## U4O8Br3Cl, sheet
hybrid DFT (HSE06) results
remark: doubtful: it includes the strain energy of another functional's geometry
mixing enthalpy ΔH_mix with respect to UO2Br and UO2Cl in the same 2D structure: 0.134 meV/atom